{"compound": "Li2BaZn2Si2", "space_group": "R-3m", "method": "DFT-r2SCAN", "interband ε2 at 0.5 eV": 6.2, "interband ε2 at 0.75 eV": 11, "interband ε2 at 1 eV": 9.6, "interband ε2 at 1.25 eV": 11, "interband ε2 at 1.5 eV": 11, "interband ε2 at 2 eV": 8.1}
{"compound": "Ti2NbFe", "space_group": "P4/mmm", "method": "DFT-r2SCAN", "interband ε2 at 0.5 eV": 59, "interband ε2 at 0.75 eV": 52, "interband ε2 at 1 eV": 47, "interband ε2 at 1.25 eV": 45, "interband ε2 at 1.5 eV": 39, "interband ε2 at 2 eV": 23}
{"compound": "PtAu2", "space_group": "R-3m", "method": "DFT-r2SCAN", "interband ε2 at 3 eV": 9.2, "interband ε2 at 5 eV": 5.1}
{"compound": "BaSrAgIn", "space_group": "Amm2", "method": "DFT-r2SCAN", "interband ε2 at 3 eV": 5.3, "interband ε2 at 5 eV": 4.1}
{"compound": "Ca3Au9Al2", "space_group": "Immm", "method": "DFT-r2SCAN", "interband ε2 at 3 eV": 5.5, "interband ε2 at 5 eV": 5.5}
{"compound": "orthorhombic LaPtCuAl5", "space_group": "Imm2", "method": "DFT-r2SCAN", "interband ε2 at 3 eV": 16, "interband ε2 at 5 eV": 7.8}
{"compound": "orthorhombic MoNiB", "space_group": "Pnma", "method": "DFT-r2SCAN", "interband ε2 at 3 eV": 21, "interband ε2 at 5 eV": 14}
{"compound": "tetragonal La3AgN3", "space_group": "P4/mmm", "method": "DFT-r2SCAN", "interband ε2 at 3 eV": 6.3, "interband ε2 at 5 eV": 6.2}
{"compound": "trigonal Au6GeBi2", "space_group": "P-3m1", "method": "DFT-r2SCAN", "interband ε2 at 0.5 eV": 64, "interband ε2 at 0.75 eV": 72, "interband ε2 at 1 eV": 48, "interband ε2 at 1.25 eV": 35, "interband ε2 at 1.5 eV": 33, "interband ε2 at 2 eV": 27}
{"compound": "tetragonal La2Cu4Zn3Al", "space_group": "P-4m2", "method": "DFT-r2SCAN", "interband ε2 at 0.5 eV": 97, "interband ε2 at 0.75 eV": 65, "interband ε2 at 1 eV": 49, "interband ε2 at 1.25 eV": 37, "interband ε2 at 1.5 eV": 23, "interband ε2 at 2 eV": 13}
{"compound": "trigonal Pd9Au2Bi4", "space_group": "P-3m1", "method": "DFT-r2SCAN", "interband ε2 at 3 eV": 14, "interband ε2 at 5 eV": 6.7}
{"compound": "orthorhombic Zr2GaGe3", "space_group": "Amm2", "method": "DFT-r2SCAN", "interband ε2 at 3 eV": 23, "interband ε2 at 5 eV": 13}
{"compound": "orthorhombic Ba3Cu2In9", "space_group": "Immm", "method": "DFT-r2SCAN", "interband ε2 at 0.5 eV": 75, "interband ε2 at 0.75 eV": 60, "interband ε2 at 1 eV": 39, "interband ε2 at 1.25 eV": 32, "interband ε2 at 1.5 eV": 27, "interband ε2 at 2 eV": 24}
{"compound": "CaSc2Pd3", "space_group": "P4/mmm", "method": "DFT-r2SCAN", "interband ε2 at 0.5 eV": 44, "interband ε2 at 0.75 eV": 28, "interband ε2 at 1 eV": 29, "interband ε2 at 1.25 eV": 17, "interband ε2 at 1.5 eV": 9.3, "interband ε2 at 2 eV": 5.9}
{"compound": "orthorhombic Rh4Pt", "space_group": "Immm", "method": "DFT-r2SCAN", "interband ε2 at 3 eV": 15, "interband ε2 at 5 eV": 3.9}
{"compound": "Mg6RhZn", "space_group": "I4/mmm", "method": "DFT-r2SCAN", "interband ε2 at 3 eV": 9.4, "interband ε2 at 5 eV": 2.5}
{"compound": "orthorhombic Y2AlSn", "space_group": "Amm2", "method": "DFT-r2SCAN", "interband ε2 at 0.5 eV": 35, "interband ε2 at 0.75 eV": 24, "interband ε2 at 1 eV": 16, "interband ε2 at 1.25 eV": 13, "interband ε2 at 1.5 eV": 12, "interband ε2 at 2 eV": 14}
{"compound": "CaY2SnN", "space_group": "P4/mmm", "method": "DFT-r2SCAN", "interband ε2 at 3 eV": 14, "interband ε2 at 5 eV": 7.9}
{"compound": "tetragonal Mg2IrCu", "space_group": "P4/mmm", "method": "DFT-r2SCAN", "interband ε2 at 0.5 eV": 47, "interband ε2 at 0.75 eV": 41, "interband ε2 at 1 eV": 42, "interband ε2 at 1.25 eV": 24, "interband ε2 at 1.5 eV": 30, "interband ε2 at 2 eV": 17}
{"compound": "CaCuSi", "space_group": "P-6m2", "method": "DFT-r2SCAN", "interband ε2 at 3 eV": 3.3, "interband ε2 at 5 eV": 6.7}
{"compound": "orthorhombic MoRh5Pt2", "space_group": "Pbam", "method": "DFT-r2SCAN", "interband ε2 at 3 eV": 20, "interband ε2 at 5 eV": 4.9}
{"compound": "rhombohedral Ba3Pt7Cu2", "space_group": "R-3m", "method": "DFT-r2SCAN", "interband ε2 at 0.5 eV": 27, "interband ε2 at 0.75 eV": 19, "interband ε2 at 1 eV": 18, "interband ε2 at 1.25 eV": 21, "interband ε2 at 1.5 eV": 33, "interband ε2 at 2 eV": 26}
{"compound": "monoclinic PdAg", "space_group": "C2/m", "method": "DFT-r2SCAN", "interband ε2 at 3 eV": 10, "interband ε2 at 5 eV": 4.7}
{"compound": "hexagonal SrPt4Ga6", "space_group": "P-6m2", "method": "DFT-r2SCAN", "interband ε2 at 3 eV": 8.9, "interband ε2 at 5 eV": 7.9}